Calculations on Co5MoTaW (Cm, monoclinic) with r2SCAN yield a mean density of states in a window of roughly ±0.2 eV centred on E_F of 0.942 states/eV per atom, a Hill-averaged shear modulus G_H of 87.44 GPa, an E_VRH of 237.3 GPa, a VRH Poisson's ratio of 0.357, a polycrystalline longitudinal sound velocity of 5.544 km/s and a transverse acoustic velocity v_T in polycrystalline form of 2.616 km/s.
With MS-PBEl, we obtain for A15 niobium-tin (under uniaxial strain of +2.4% in the [001] direction, other dimensions fixed) a mean density of states in a window of roughly ±0.2 eV centred on E_F of 1.266 states/eV per atom.
Calculations on MoTa3N2 (P3m1, trigonal) ((0001) in-plane biaxial strain of +3%) with WC yield a mean density of states in a window of roughly ±0.2 eV centred on E_F of 0.502 states/eV per atom.
Calculations on Y6C2N (C2/m, monoclinic) with vdW-DF3-opt2 yield a mean density of states in a window of roughly ±0.2 eV centred on E_F of 0.874 states/eV per atom.
With r2SCAN+D3(BJ), we obtain for V2WS4Se2 (P-6m2, hexagonal) (at the lattice parameters of WTa2S4Se2) a mean density of states in a window of roughly ±0.2 eV centred on E_F of 0.151 states/eV per atom, a DOS spin polarization near E_F of 46.77 % and a largest local spin magnetic moment μ_spin of 1.139 μB.
With OFR2, we obtain for V2NbGe6 (C222, orthorhombic) (-2.25% (010) biaxial strain, out-of-plane dimension fixed) a mean density of states in a window of roughly ±0.2 eV centred on E_F of 0.508 states/eV per atom.
Calculations on ZnPt6W (P4/mmm, tetragonal) with rMGGAC yield a mean density of states in a window of roughly ±0.2 eV centred on E_F of 0.478 states/eV per atom.
Calculations on GaAuHf (P-62m, hexagonal) with AM05 yield a mean density of states in a window of roughly ±0.2 eV centred on E_F of 0.579 states/eV per atom.
Calculations on SnSc5ZrAl (Amm2, orthorhombic) with PBEsol yield a mean density of states in a window of roughly ±0.2 eV centred on E_F of 1.564 states/eV per atom.
Calculations on NiPd2RuSi4 (Pm, monoclinic) (+0.5% [010] uniaxial strain) with PBEsol yield a mean density of states in a window of roughly ±0.2 eV centred on E_F of 0.237 states/eV per atom, an E_strain of 0.167 meV per atom and an applied uniaxial stress (σ > 0 for tension) of 0.602 GPa.
With optB86b-vdW, we obtain for TiHf2O (Cc, monoclinic) (at the lattice parameters of Hf2ZrO) a mean density of states in a window of roughly ±0.2 eV centred on E_F of 0.458 states/eV per atom.
With PBEsol, we obtain for Pd3NiCo4 (R-3m, rhombohedral) a mean density of states in a window of roughly ±0.2 eV centred on E_F of 1.082 states/eV per atom, a DOS spin polarization near E_F of -74.06 % and a largest local spin magnetic moment μ_spin of 1.908 μB.
Calculations on HfTi5Sn4 (P4/m) (+1.5% biaxial strain in the (001) plane) with PBEsol yield a mean density of states in a window of roughly ±0.2 eV centred on E_F of 0.928 states/eV per atom, an E_strain of 5.634 meV per atom and an avg. in-plane stress (+ = tension) of 3.145 GPa.
With PBEsol, we obtain for D022 vanadium trialuminide a mean density of states in a window of roughly ±0.2 eV centred on E_F of 0.250 states/eV per atom and a Fermi-surface average of v_F of 2.131 10⁵ m/s.
With PBEsol, we obtain for Sn4Ag3MgBa2 (P-4m2, tetragonal) a mean density of states in a window of roughly ±0.2 eV centred on E_F of 0.435 states/eV per atom.
Calculations on InBi (P4/nmm) (+2% uniaxial strain along [110]) with LDA (remark: doubtful: the k-mesh, or the interpolation on it, may be too coarse) yield a mean density of states in a window of roughly ±0.2 eV centred on E_F of 0.269 states/eV per atom and a Fermi-surface average of v_F of 5.880 10⁵ m/s.